Calculated properties

With GGA-PBEsol, we obtain for a niobium dopant on a tantalum site (3-fold site) in tantalum vanadium hydride (TaVH) (space group Cm) (12.5% Nb) a D(E) averaged from about 0.4 eV below to about 0.4 eV above E_F of 0.615 states/eV per atom.
With DFT-LDA, we obtain for the (110) surface plane of γ-CuI (19.0 Å film) an electron affinity (EA) of 3.6 eV. When CuI (F-43m) is measured, the electron affinity is 3 eV.
Calculations on S substituting for P in K4PCl (space group R-3m) (1 in 4) with r²SCAN yield a D(E) averaged from about 0.4 eV below to about 0.4 eV above E_F of 0.115 states/eV per atom.
Calculations on a neutral arsenic vacancy defect (site 5 of 5) in Al₅InPAs₅ (space group Cm) (36-atom cell) with r²SCAN yield a net magnetic moment of the simulation cell (spin only) of 0.994 Bohr magnetons and a highest spin magnetic moment among all atomic sites of 0.090 Bohr magnetons.
Calculations on a neutral germanium vacancy defect in SiGe (space group P3m1) (36-atom cell) with HSE yield a highest spin magnetic moment among all atomic sites of 0.000 Bohr magnetons.
Calculations on the (111) surface plane of VAg₃ intermetallic (space group Pm3̄m) (7.2 Å film) with GGA-PBE yield an E_vac − E_F of 4.3 eV.
Calculations on the (100) surface plane of cobalt nickel silicide (Co₂NiSi₆) (space group I4/mmm) (3.8 Å film) with GGA-PBE yield a surface energy per unit area of 1.5 J m⁻².
Calculations on a neutral Cd vacancy (site 1 of 5) in Cd5HgS6 (space group Cm) (24-atom cell, from the pure elements) with PET-OMat-S+D3(BJ) (machine-learned potential) yield a defect formation enthalpy ΔH_f of 3.9 eV.
With GGA-PBEsol, we obtain for the (001) surface plane of NiPdGeSi (space group P2₁/m) (6.0 Å film) a D(E) averaged from about 0.2 eV below to about 0.2 eV above E_F of 0.530 states/eV per atom.
With vdW-DF-cx, we obtain for a neutral zinc vacancy defect (site 1 of 4) in cadmium zinc sulfide (CdZn₄S₅) (space group Cm) (30-atom cell) (remark: doubtful: the moment doesn't fit the electron count, so bands are partly filled on this k-mesh) a net magnetic moment of the simulation cell (spin only) of 0.814 Bohr magnetons and a highest spin magnetic moment among all atomic sites of 0.133 Bohr magnetons.
With DFT-LDA, we obtain for the (111) surface of β-MgPd3 (space group Pm-3m) (9.0 Å film) (remark: doubtful: it includes the strain energy of another functional's geometry) a surface energy per unit area of 1.6 J m⁻².
With r²SCAN, we obtain for the (001) surface of epsilon-FeSi (space group P213) (6.6 Å film) (remark: doubtful: it includes the strain energy of another functional's geometry) a surface energy per unit area of 2.1 J m⁻².